Calculated properties

Formula & Space group & Theory & Result \\
\hline
orthorhombic ReEuH9 & Cmcm & r²SCAN & electron effective mass along c 0.62 mₑ; electron effective mass along the b axis 1.0 mₑ; electron effective mass along a 1.8 mₑ \\
monoclinic TaTmSr2O6 & P21/c & r²SCAN & effective electron mass at 4° to the ab-plane normal 0.82 mₑ; electron effective mass along the b axis 0.94 mₑ; conduction-band effective mass at 4° from the a axis 1.0 mₑ \\
NaLiCu2F8 & I422 & r²SCAN & in-plane (ab) electron effective mass 7.2 mₑ; electron effective mass along c 1.8 mₑ \\
orthorhombic BeCs2GeO4 & Fddd & r²SCAN & electron effective mass along a 0.40 mₑ; electron effective mass along the b axis 0.41 mₑ; electron effective mass along c 0.49 mₑ \\
PtTeIBr & P21/m & r2SCAN+rVV10 & conduction-band effective mass at 17° from the a axis 0.28 mₑ; electron effective mass along the b axis 0.35 mₑ; effective electron mass at 17° to the ab-plane normal 0.60 mₑ \\
RbGdMgSe3 & Cmcm & r2SCAN+rVV10 & electron effective mass along c 9.7 mₑ; electron effective mass along a 16 mₑ \\
monoclinic C4H7BF2N2O2 & P21/c & r2SCAN+rVV10 & m_e* (8° from a*) 6.6 mₑ; electron effective mass in a direction tilted 8 degrees from the c axis 18 mₑ; electron effective mass along the b axis 26 mₑ \\
monoclinic CuFeCm2O6 & P21/c & r2SCAN+U & electron effective mass along the b axis 1.7 mₑ; effective electron mass at 3° to the ab-plane normal 2.0 mₑ; conduction-band effective mass at 3° from the a axis 2.6 mₑ \\
NaGaSeS & I212121 & r2SCAN+rVV10 & electron effective mass along a 0.26 mₑ; electron effective mass along the b axis 0.28 mₑ; electron effective mass along c 0.28 mₑ \\
trigonal SnHgS & P3m1 & r2SCAN+rVV10 & in-plane (ab) electron effective mass 0.26 mₑ; electron effective mass along c 0.28 mₑ \\
C15H12ClN3O4 & Cc & r2SCAN+rVV10 & electron effective mass in a direction tilted 19 degrees from the c axis 5.6 mₑ; m_e* (19° from a*) 30 mₑ \\
trigonal AmCrTeO6 & P-31c & r2SCAN+U & in-plane (ab) electron effective mass 30 mₑ; electron effective mass along c 12 mₑ \\
orthorhombic RhCaTlF6 & Imma & r²SCAN & electron effective mass along a 0.81 mₑ; electron effective mass along c 40 mₑ \\
InGaSnO5 & P2/m & r²SCAN & electron effective mass along the b axis 0.23 mₑ; m_e* (3° from [101]) 0.27 mₑ; m_e* (2° from [10−1]) 0.28 mₑ \\
C12H8Cl2N2 & P21/c & r2SCAN+rVV10 & electron effective mass along the b axis 3.0 mₑ \\
orthorhombic HgCs2Br3Cl & Immm & r2SCAN+rVV10 & electron effective mass along the b axis 0.46 mₑ; electron effective mass along a 0.52 mₑ; electron effective mass along c 0.80 mₑ \\
rhombohedral NaSn2P3O12 & R-3c & r²SCAN & in-plane (ab) electron effective mass 0.47 mₑ; electron effective mass along c 0.50 mₑ \\
monoclinic AlSr2GeP & P21/m & r2SCAN+rVV10 & electron effective mass along the b axis 0.35 mₑ; m_e* (17° from [101]) 0.41 mₑ; m_e* (4° from [10−1]) 1.6 mₑ \\
Zr2Pt2GaBi & I-42d & r²SCAN & in-plane (ab) electron effective mass 0.83 mₑ; electron effective mass along c 1.2 mₑ \\
tetragonal TlLiSe2 & I-42d & r2SCAN+rVV10 & in-plane (ab) electron effective mass 0.22 mₑ; electron effective mass along c 0.27 mₑ \\
tetragonal ZnCd2MgSe4 & I-4 & r2SCAN+rVV10 & in-plane (ab) electron effective mass 0.15 mₑ; electron effective mass along c 0.15 mₑ \\
triclinic MgC20N2F28 & P-1 & r2SCAN+rVV10 & conduction-band effective mass at 3° from the a axis 0.86 mₑ; electron effective mass at 15° from the b axis 1.1 mₑ; effective electron mass at 5° to the ab-plane normal 2.2 mₑ \\
C26H40O2 & P-1 & r2SCAN+rVV10 & conduction-band effective mass at 3° from the a axis 4.6 mₑ; electron effective mass at 5° from the b axis 12 mₑ \\
rhombohedral NpKTe2 & R-3m & r2SCAN+rVV10 & in-plane (ab) electron effective mass 0.35 mₑ; electron effective mass along c 0.79 mₑ \\
orthorhombic HfCuTlS3 & Cmcm & r²SCAN & electron effective mass along a 0.29 mₑ; electron effective mass along c 2.4 mₑ; electron effective mass along the b axis 3.9 mₑ \\
triclinic FeCaNa2Cl6 & P1 & r2SCAN+U & m_e* (6° from [011]) 11 mₑ; m_e* (11° from [01−1]) 31 mₑ; m_e* (9° from a*) 47 mₑ \\
monoclinic KTiCO7P & P21 & r²SCAN & electron effective mass along the b axis 10 mₑ; conduction-band effective mass at 9° from the a axis 21 mₑ; effective electron mass at 9° to the ab-plane normal 41 mₑ \\
monoclinic NpIn2Cl8 & C2/m & r2SCAN+rVV10 & electron effective mass in a direction tilted 7 degrees from the c axis 18 mₑ \\
monoclinic SnHf3O8 & P2 & r²SCAN & effective electron mass at 34° to the ab-plane normal 0.95 mₑ; electron effective mass along the b axis 0.96 mₑ; conduction-band effective mass at 34° from the a axis 1.9 mₑ \\
monoclinic IrY2O6 & P21/c & r²SCAN & conduction-band effective mass at 3° from the a axis 1.5 mₑ; electron effective mass along the b axis 7.3 mₑ; effective electron mass at 3° to the ab-plane normal 9.4 mₑ \\
rhombohedral TlFrCl3 & R-3 & r2SCAN+rVV10 & in-plane (ab) electron effective mass 0.30 mₑ; electron effective mass along c 0.41 mₑ \\
C12H11BrN2O & P-1 & r2SCAN+rVV10 & m_e* (2° from [1−10]) 1.6 mₑ; electron effective mass in a direction tilted 10 degrees from the c axis 2.6 mₑ; m_e* (21° from [111]) 3.9 mₑ \\